Computed values

the reaction C2H5* + O* → C2H4* + OH* on Ru(10-11) by RPBE//rev-vdW-DF2 (remark: not checked against measurements) -> surface reaction energy ΔE, each adsorbate in its own cell 0.29 eV
α-cristobalite SiO₂(101) surface with 4.9 single silanol groups per nm², surface O atom (bonded to H and Si, and to Y of the adsorbate; donating an H bond to Cl; 0.1 Å above the adsorbate-free surface's top heavy atom) beside the adsorbed product of the step Y-O-H* + HfCl4 → Y-O-HfCl3* + HCl (earlier: YCp3 binds at O-H and loses Cp as CpH, then H2O replaces the grafted group's Cp with OH, releasing CpH (twice)), adsorbed at a surface density of 0.61 × 10¹⁴ per cm² by r2SCAN ΔSCF on r2SCAN+rVV10 geometries (remark: its lab check passed, but had no case like this; one OH had gained or lost an atom beforehand, which the equation doesn't show; the product may have lower forms) -> binding energy Eb of the oxygen 1s level with respect to the vacuum level of the surface without adsorbates (calibrated to one measured line) 539.14 eV, O 1s BE shift from the substrate signal 1.17 eV, initial-state term of ΔEB(O 1s) relative to the substrate line 1.02 eV, O 1s final-state shift vs. the substrate line 0.15 eV
the gas-phase reaction ZnH(NEtMe) → Zn(NEtMe) + H by CCSD(T)//PBE0-D3(BJ) -> DH_298 (bond dissociation enthalpy) 351.2 kJ/mol
conversion of SiO* to O* + Si* on an IrSi(011) slab with Si termination (bulk axes b < a < c) by r2SCAN+rVV10//rev-vdW-DF2 (remark: not checked against measurements) -> surface reaction energy ΔE, each adsorbate in its own cell 1.39 eV
single Cl-for-S substitution in a freestanding 2H-MoS₂ monolayer strained in plane to εxx = εyy = +2% by rev-vdW-DF2 -> q at EF = E_VBM + Eg/2 1 e
vacancy-compensated Ca-doped Pca2₁ ZrO₂, Ca on 3.12% of cation sites and vacancies on 1.56% of O sites, +1% biaxially strained (111) film, disorder represented by a single Zr₃₁CaO₆₃ SQS, concerted polarization flip along the tetragonal pathway by r2SCAN+rVV10 -> saddle-point volume per cation site 34.29 Å3, calculated band-gap energy (at the transition state) 4.2 eV
gaseous CF3CF2CH2 by ωB97M-V//ωB97X-D3(BJ) (remark: not checked against measurements) -> adiabatic ionization energy (AIE) including structural rearrangement of the cation 8.04 eV
RuSi in Pm-3m, free-standing 0.81 nm diameter [100] nanowire, 12 atoms per repeat, as Ru6Si6 by r2SCAN meta-GGA (remark: not checked against measurements; magnetic here, unlike the bulk, perhaps spuriously) -> excess energy with respect to bulk at 0 K 0.891 eV per atom, excess energy per unit nominal surface area at 0 K 2.32 J/m^2
ordinary near-interface As–As bond in Al₂O₃/In₀.₅Ga₀.₅As(001) (As-terminated substrate), 1.2 Å into the In0.5Ga0.5As from interface 2, the lower As-terminated (001) face of In0.5Ga0.5As against Al2O3, total charge 0, reaction: As-As + H2 → As-H + H-As by r2SCAN+rVV10 (remark: one path at one site in one model; not checked against measurements) -> initial-state energy relative to the isolated neutral site and gas-phase H₂ -0.03 eV, final-state energy, EFS, with the bare neutral site and H₂ in the gas phase as the energy zero -0.09 eV
amorphous In-Ga-Zn oxide (In:Ga:Zn = 2:2:1), O atom (bonded to 1 In, 1 Ga and 1 Zn at 1.86 to 2.15 Å), defect-free, quenched sample 5 by LAK on r2SCAN geometries (remark: such values missed their lab check; a learned potential made the glass) -> ¹⁷O NMR quadrupolar coupling parameter C_Q 5.64 MHz
clean TiN(100) surface, reaction InCp → In* + C5H5* (InCp = (cyclopentadienyl)indium), 10 Pa gas pressure, 1.16 nm² cell by transition-state theory on rev-vdW-DF2//r2SCAN+rVV10 (remark: this method missed its lab check on sticking probabilities; a lower path may exist; its electronic state is in doubt; the product can fall back, so it assumes a further step that takes 1 s) -> log10 of the site-normalised net rate (s⁻¹) at 150 °C, parallel reactions not considered -1.1, log10 of the site-normalised net rate (s⁻¹) at 250 °C, parallel reactions not considered -3.2, log10 of the site-normalised net rate (s⁻¹) at 350 °C, parallel reactions not considered -4.6, log10 of the site-normalised net rate (s⁻¹) at 450 °C, parallel reactions not considered -5.6
zincblende CSi, B at the Si position, 1×10²⁰ cm⁻³ of defects in the -1 charge state, neglecting phonon-carrier scattering by r2SCAN + T-matrix and Boltzmann transport (remark: this method missed its lab check on dopants that give free carriers; the defect's scattering is probably a little low) -> mean phonon-defect scattering rate at 2 THz (force-constant perturbation only) 0.0043 ns⁻¹, mean phonon-defect scattering rate at 3 THz (force-constant perturbation only) 0.029 ns⁻¹, mean phonon-defect scattering rate at 4 THz (force-constant perturbation only) 0.13 ns⁻¹, mean phonon-defect scattering rate at 6 THz (force-constant perturbation only) 1.1 ns⁻¹, mean phonon-defect scattering rate at 8 THz (force-constant perturbation only) 6.1 ns⁻¹, mean phonon-defect scattering rate at 12 THz (force-constant perturbation only) 34 ns⁻¹
free-standing (111) slab of polar orthorhombic (Pca21) ZrO₂ with 5 cation layers, polar along c, each face carrying 4 HF per 46 Å² surface cell by r2SCAN+rVV10 (remark: not checked against measurements) -> mean bond length of F bound to 1 cation (at the polarization's positive face) 1.98 Å, mean Bader charge of F bound to 1 cation (at the polarization's positive face) -0.74 e, mean bond length of fluorine with 2 cation neighbours on the positively polarised face 2.28 Å, average q_Bader of F bound to 2 cations (P+ face) -0.79 e, mean bond length of fluorine with 3 cation neighbours on the positively polarised face 2.29 Å, average q_Bader of F bound to 3 cations (P+ face) -0.82 e
hydroxylated (1̄11) face of monoclinic-phase HfO₂ with singly coordinated OH at 2.3 nm⁻² and bridging OH at 2.3 nm⁻², band of the antisymmetric deformation of CH3 bonded to O (6 modes per cell) at the reacting site after the step O-H* + Hf(OMe)4 → O-Hf(OMe)3* + MeOH, 1.3 nm² supercell by GGA-PBEsol (remark: not checked against measurements; the product may have lower forms) -> out-of-plane IR intensity per cell 4.4 km/mol
an O vacancy in amorphous In-Zn oxide (In:Zn = 5:1) by r2SCAN meta-GGA (remark: a learned potential made the glass; not checked against measurements) -> standard deviation over samples of the long-range migration barrier from the deepest site, charge +2 0.16 eV
SiH2I2 adsorbed on bare amorphous InGaZnO4, coverage 0.86 per nm², reacted: split into SiH2I (on O) and I (on Zn), 1 I-Si bond opened by ωB97M-V//r2SCAN+rVV10 (remark: not checked against measurements; one small patch, and a learned potential made the glass; other products may be lower) -> reactive adsorption energy E_ads vs. gas-phase adsorbate (more negative = stronger binding) -3.40 eV
second transition state in the aqueous cleavage of the Sn-O bond of Sn(OH)3-OGa(OH)2(H2O) (a cluster model of an oxide of In, Ga, Zn or Sn, such as IGZO or ITO) by HF2⁻, 3 further explicit waters, etchant at 1 mol/L, a path on which the metal first binds the new group; at this point: Sn-O breaks by ωB97M-V/SMD//B3LYP-D4 -> Sn(central)–O(leaving) Wiberg index 0.06, partial charge on the central Sn from IAO population analysis 2.00 e, leaving O atom charge (IAO) -0.90 e
gas-phase dissociative electron attachment e⁻ + ZnEt(NCO) → ZnEt⁻ + NCO by PBE0-D3(BJ)//ωB97X-D3(BJ) (remark: not checked against measurements) -> thermodynamic threshold (T = 0 K) 3.77 eV
thermal ALD of Ir on Ir(111) from Ir(acac)(CO)2, then O3, then H2, doses: 10 Pa for 2 s then 100 Pa for 10 s then 100 Pa for 10 s, with 5 s purges, acac: acetylacetonate by a mean-field microkinetic model on r2SCAN+rVV10//rev-vdW-DF2 (worse than guessing on published processes) (remark: this model missed its lab check; the model has no sink for the precursor's carbon, so any that stays limits growth; unlimited, CVD-like growth from an endless supply of gas, with solid C favoured) -> net growth per cycle of iridium at a deposition temperature of 400 °C 10 atoms/nm²
a-Al₂O₃ with an OH site density of 7.2 sites/nm², reaction O-H* + SiMe3Cl → O-SiMe3* + HCl (SiMe3Cl = chlorotrimethylsilane), 1.11 nm² surface unit cell by rev-vdW-DF2//r2SCAN+rVV10 (remark: not checked against measurements; one patch of a glass that a learned potential made; other bonds change too; the slab has a lower form) -> energy of the adsorbed products relative to the separated reactants -0.60 eV, energy of the separated products relative to the separated reactants -0.30 eV, energy cost of desorbing the volatile by-product 0.30 eV
the transition state of the gas-phase addition MoO2I2 + HCl → MoO(OH)ClI2, singlet path by ωB97X-D3(BJ) -> absolute value of the imaginary frequency 988 cm^-1, sum of Hirshfeld charges on the atoms of the first reactant 0.17 e
bare wurtzite ZnO(10-10), recoil ejection of O from the surface, kick along the outward normal to the O atom, which has 3 O-Zn bonds to the surface and is outermost, 1.34 nm² cell at 0 K, one trajectory after a recoil of 7.07 eV by r2SCAN molecular dynamics -> m(O) within the atomic spheres at t = 82.11 fs 1.51 Bohr magnetons
gas-phase reaction In(tBu)Cl2 → InCl2 + tBu by a collision-limit estimate on ωB97M(2)//PBE0-D3(BJ) (remark: not checked against measurements) -> maximum possible log10 k∞ at 200 °C, k∞ in s⁻¹ -5.7, maximum possible log10 k∞ at 300 °C, k∞ in s⁻¹ -1.3, maximum possible log10 k∞ at 400 °C, k∞ in s⁻¹ 1.8
first intermediate in the aqueous cleavage of the Ge-Ge bond of GeH2(GeH3)-GeH3 (a cluster model of germanium) by NH3, 3 further explicit waters, etchant at 1 mol/L, direct path with no adduct; at this point: with the bond broken and a new group on the center by B3LYP-D4/C-PCM -> Ge–Ge_LG distance (LG: leaving group) 4.395 Å, germanium–nitrogen distance in the new bond 1.969 Å, ∠(new bond, bond to LG) 92 degrees